DFT results

At the r²SCAN level, BaSr₂S₃ [I4/mmm] shows a net magnetic moment μ of 0.00 μB per atom. At the r²SCAN level, Er₅Pt₃ [P6₃/mcm] shows a theoretical density of 12.98 g/cm3, an energy above the lowest-energy combination of other phases of 32 meV per atom and a total density of states (TDOS) at EF of 0.81 per eV per atom. According to r2SCAN+rVV10, Ba3BiO [Pm-3m] has a formation energy per atom of -1.75 eV/atom. At the r²SCAN level, CaBi2ZrO6 [P21/c] shows a theoretical density of 7.44 g/cm3, an energy above the lowest-energy combination of other phases of 36 meV per atom and a crystal binding energy relative to isolated atoms of 5.34 eV/atom. According to HSE06+D3, TaSBr [P3̄m1] has an atomic volume of 19.5 Å³/atom. According to r²SCAN, CaRhGe [Pnma] has a net magnetic moment μ of 0.00 μB per atom. According to GGA-PBE, Os₂Be [I4/mcm] has a net magnetic moment μ of 0.00 μB per atom. According to r²SCAN, LiCuTiF₆ [P312] has a formation energy per atom of -3.02 eV/atom. According to VASP (HSE06 on PBE+U geometries), C in Al10Ga26N36 has an energy of the defect level above the VB edge of 1.162 eV, a deep-level transient spectroscopy (DLTS) peak temperature of 535 K, an EPL of 2.24 eV and a coefficient of radiative electron capture of 0.386 10⁻¹³ cm³/s. At the r²SCAN level, SrSiP₂ [I4̄2d] shows an atomic volume of 23.0 Å³/atom. According to r²SCAN, Pb₉Te₁₀ [R3̄m] has a formation energy per atom of -0.42 eV/atom. According to our DFT code (PBE), Pt/Ru(0001) under −1.5% strain at 400 °C and 100 Pa has a minimum exchange energy with the second layer of 0.48 eV, an activation energy of the reaction between O and H atoms of 0.65 eV, an Ea(OH + H) of 0.25 eV and a log10(cleaning time/s) of -5.43. At the learned potential, on a structure that it relaxed and DFT didn't level, the (001) surface plane of MgCuAs [P4/nmm] shows an E_ads(H) (MLIP relaxation and energy) of 0.88 eV, a ΔE_ads of CH₃ (ML potential for both geometry optimisation and energy) of 1.20 eV and an adsorption energy difference E_ads(H) − E_ads(CH₃) from MLIP relaxations of -0.32 eV. According to our DFT code (PBE), TiN on 2.1 nm HfO2 and 0.7 nm SiO2, cap plane with 1 Al and 2 Zr, oxygen plane with 3 vacant, contact plane with 4 vacant, second plane with 1 C has a threshold voltage Vth of 0.455 V, a log10 of the gate leakage current density of -6.10 A/cm², a number of channel carriers per unit area of 3.33 10¹²/cm², an effective work function of 4.66 eV and a separation work of 8.88 J/m^2. According to HSE06, (111)-oriented silicon with a mixed monolayer (⅓ OH, ⅔ I) under an applied strain of +1% has an E_vac − E_VBM of 5.43 eV. According to r2SCAN+rVV10, Li₄Sc₅Po₆Te₄ [P3̄m1] has a total density of states (TDOS) at EF of 0.178 per eV per atom.